r2SCAN0 gives C12H6N2O2S2 in P21/c (at 4 GPa) a computed direct gap Eg,dir of 2.231 eV.